Simulation summary

H-Si(110) surface with each top Si atom singly terminated, etch step H2O2(g) → H2O (near the surface, with no covalent bond to it) + O (on the site's own Si and its neighbour H), with the surface's Si-H parted (the first reaction of H2O2 near the Si-Si back bond of (*Si)(*SiH)2SiH), 1.25 nm² cell by r²SCAN+rVV10 → ZPE(TS) − ZPE(adsorbed reactant) -0.10 eV, vibrational zero-point correction to the saddle-point energy relative to the infinitely separated reactants -0.09 eV, ΔZPE_ads (before reaction) 0.01 eV, zero-point energy difference, product minus isolated reactants 0.09 eV
α-cristobalite SiO2(101) with 4.9 Si-CH3 per nm², etch step (*O)3Si(CH3) + HF(g) + H2O(g) → (*O)2SiF(CH3) + *OH + H2O(g) (HF breaking the Si-O back bond, with H2O as the proton's relay), 1.63 nm² cell by r²SCAN+rVV10 → ZPE(TS) − ZPE(adsorbed reactant) 0.03 eV, vibrational zero-point correction to the saddle-point energy relative to the infinitely separated reactants 0.20 eV, ZPVE correction to ΔE_coads of the two molecules in the pre-reaction state 0.17 eV, ΔE_ZPE (separated reactants → separated products) 0.13 eV